## TaPd in #129, -0.8% uniaxial strain along [100]
SevenNet-0 (machine-learned potential) results
energy relative to the unstrained cell: -0.036 meV/atom
uniaxial stress, positive in tension: 0.080 GPa

## low-pressure magnesium boron nitride, +1.5% biaxial strain in the (0001) plane, other dimensions held
PET-MAD-S 1.6 (machine-learned potential) results
energy relative to the unstrained cell: 3.916 meV/atom
mean in-plane stress, positive in tension: 3.265 GPa

## Pd7In in I4/mmm, +3% uniaxial strain along [100], other dimensions held
PET-MAD-S 1.6 (machine-learned potential) results
energy relative to the unstrained cell: 8.023 meV/atom
uniaxial stress, positive in tension: 5.430 GPa

## In2BiSbSe4 in #10, +1.6% biaxial strain in the (001) plane
PET-OMAD-S (machine-learned potential) results
energy relative to the unstrained cell: 1.441 meV/atom
mean in-plane stress, positive in tension: 0.557 GPa

## K2BaSnI6 in R3, -0.8% uniaxial strain along [11-20]
r²SCAN results
energy relative to the unstrained cell: 0.094 meV/atom
uniaxial stress, positive in tension: -0.075 GPa

## rutile tin dioxide in #136, +0.75% biaxial strain in the (100) plane
vdW-DF-C09 results
energy relative to the unstrained cell: 0.777 meV/atom
mean in-plane stress, positive in tension: 1.469 GPa

## strontium pyroantimonate in #74, -1.6% biaxial strain in the (001) plane
MACE-MPA-0 (machine-learned potential) results
energy relative to the unstrained cell: 6.524 meV/atom
mean in-plane stress, positive in tension: -4.759 GPa

## zinc-blende CdTe in F-43m, +0.5% uniaxial strain along [111]
PBEsol results
energy relative to the unstrained cell: 0.131 meV/atom
uniaxial stress, positive in tension: 0.259 GPa

## MgAg2Cu in #139, +2.4% biaxial strain in the (110) plane
LDA results
remark: doubtful
energy relative to the unstrained cell: 9.010 meV/atom

## Cd4SSeTe2 in #160, -1% biaxial strain in the (0001) plane
PBEsol results
energy relative to the unstrained cell: 1.478 meV/atom
mean in-plane stress, positive in tension: -0.790 GPa

## Pb4SnSe2Te3 in #160, -4.5% biaxial strain in the (0001) plane
GFN1-xTB (tight binding) results
energy relative to the unstrained cell: 26.79 meV/atom
mean in-plane stress, positive in tension: -3.336 GPa

## Ag2HgGeTe4 in I-42m, +1.5% biaxial strain in the (100) plane, other dimensions held
rev-vdW-DF2 results
energy relative to the unstrained cell: 3.746 meV/atom
mean in-plane stress, positive in tension: 1.148 GPa

## Cu2O in Pn-3m, -3% uniaxial strain along [110]
r²SCAN results
energy relative to the unstrained cell: 0.757 meV/atom
uniaxial stress, positive in tension: -0.634 GPa

## Pb3Sn3S4Se2 in #156, -1% uniaxial strain along [0001]
PBEsol results
energy relative to the unstrained cell: 0.401 meV/atom
uniaxial stress, positive in tension: -0.498 GPa

## Ta3Sn in #223, -1.5% uniaxial strain along [111]
r2SCAN-L results
remark: doubtful: the k-mesh, or the interpolation on it, may be too coarse
energy relative to the unstrained cell: -0.340 meV/atom
uniaxial stress, positive in tension: 0.063 GPa

## Hf2VMo2 in #166, +3.6% uniaxial strain along [11-20]
PET-OMAD-S (machine-learned potential) results
energy relative to the unstrained cell: 5.668 meV/atom
uniaxial stress, positive in tension: 3.301 GPa

## BiRhI6 in C2, -2.25% uniaxial strain along [100]
rVV10 results
energy relative to the unstrained cell: 1.393 meV/atom
uniaxial stress, positive in tension: -0.518 GPa

## HfSn3S3Se5 in #156, +0.5% uniaxial strain along [11-20]
rVV10 results
energy relative to the unstrained cell: 0.184 meV/atom
uniaxial stress, positive in tension: 0.460 GPa

## CuCdAlS3 in #8, +2% biaxial strain in the (001) plane, other dimensions held
PBEsol results
energy relative to the unstrained cell: 8.275 meV/atom
mean in-plane stress, positive in tension: 3.170 GPa

## HgZn4SSe4 in #160, +0.5% biaxial strain in the (10-10) plane
MACE-MPA-0 (machine-learned potential) results
energy relative to the unstrained cell: 0.363 meV/atom
mean in-plane stress, positive in tension: 0.477 GPa

## La2AgAuIn2Ga4 in #5, -1.6% biaxial strain in the (001) plane
PET-OMat-S (machine-learned potential) results
energy relative to the unstrained cell: 4.613 meV/atom
mean in-plane stress, positive in tension: -2.038 GPa

## Pd2In3 in #164, +1.2% uniaxial strain along [0001]
MACE-MPA-0 (machine-learned potential) results
energy relative to the unstrained cell: 1.127 meV/atom
uniaxial stress, positive in tension: 1.417 GPa

## Al3NP2 in #115, +3% uniaxial strain along [001], other dimensions held
r²SCAN results
energy relative to the unstrained cell: 6.658 meV/atom
uniaxial stress, positive in tension: 4.391 GPa

## YSH in P-6m2, -0.8% biaxial strain in the (11-20) plane
r²SCAN results
energy relative to the unstrained cell: 1.493 meV/atom
mean in-plane stress, positive in tension: -1.856 GPa